According to r2SCAN+rVV10, the (110) face of Rh-Zn-In compound Rh2ZnIn [Fm-3m, cubic] has a surface energy of 1.99 J/m².
According to HSE, Ba8Ge19WSi12O72 [Pm] has a calculated band gap of 2.37 eV.
According to r²SCAN, the (001) face of indium aluminum fluoride (InAlF4) [I4/mcm, tetragonal] (remark: may be polar) has a surface energy of 1.84 J/m².
According to HSE, indium niobium oxide (InNbO3) [R3m, rhombohedral] has a calculated band gap of 1.30 eV.
According to r²SCAN, the (0001) face of sodium aluminum oxide (Na3AlO2) [P-3m1, trigonal] has a surface energy of 0.34 J/m².
At the r²SCAN level, the (11-2) face of Hf3CoIrCuInSb2 [Pm, monoclinic] shows a surface energy of 0.98 J/m².
At the r²SCAN level, CsPd14AgBS2 [P3, trigonal] shows a formation energy of -0.22 eV per atom.
According to r2SCAN+rVV10, Sr2BiI [R-3m] has a bulk modulus of 24 GPa.